| Compound | Symmetry | Theory | Remark | Energy of mixing from LaAu2Zn2 and LaAu2Cd2 in the I4/mmm structure [meV/atom] |
|---|---|---|---|---|
| intermetallic La$_2$Au$_4$ZnCd$_3$ | C222 | OFR2 | doubtful: it includes the strain energy of another functional's geometry | 7.768 |